| formula | symmetry | system | functional | largest shift of a host atom [Å] |
|---|---|---|---|---|
| ordered Hf0.5Ti0.5N | P-6m2, no. 187 | neutral H interstitial defect, 36 atoms/cell | DFT (PBEsol) | 0.052 |
| Ga2AlN2P | P3m1, no. 156 | neutral O interstitial defect, 36 atoms/cell | DFT (PBEsol) | 0.520 |
| Y2AlInN4 | R3m, no. 160 | neutral Y interstitial, 32 atoms/cell | DFT (PBEsol) | 2.225 |
| monoclinic hafnium dioxide | - | neutral O interstitial, 24 atoms/cell | DFT (PBE) | 0.679 |